Calculated properties

La5GeS4 in I4/m, neutral S vacancy
functional: r2SCAN+rVV10
change in net spin moment caused by a single vacancy: 0.00 μ_B